Computed values

crystal  symmetry  system  theory  remark  result
cubic perovskite SrSnO3  -  -  DFT-LDA  -  bulk elastic modulus 174 GPa
SnSiGe2  Pmn21  neutral Ge self-interstitial (Ge_i), 32-atom simulation cell  DFT (PBE)  -  electronic DOS in a window of about ±0.4 eV centered on the Fermi energy 0.217 states/eV per atom
Sc3InN4  C2/m  Ga on the In site (Ga_In), substituted fraction x = 1/4  DFT-LDA  doubtful: it includes the strain energy of another functional's geometry  ΔE_sub -0.52 eV
Cd4Hg2S3Se3  P3m1  neutral Li interstitial, 36-atom cell  DFT (PBE)  doubtful  net spin magnetic moment per cell 0.384 Bohr magnetons; maximum local spin moment 0.019 Bohr magnetons
AuIn4  Ccce  -  DFT (PBE)  -  enthalpy of formation -0.12 eV atom⁻¹
YScInN3 (100)  Imm2  t_film = 5.0 Å  PET-OMat-S (machine-learned potential)  -  surface energy 2.15 J/m^2
KGdOSe (11-20)  R3m  t_film = 3.8 Å  DFT (PBE)  -  ionization potential (IP) 4.69 eV
TiO (11-20)  P-6m2  t_film = 8.4 Å  DFT (PBEsol)  -  surface energy 2.46 J/m^2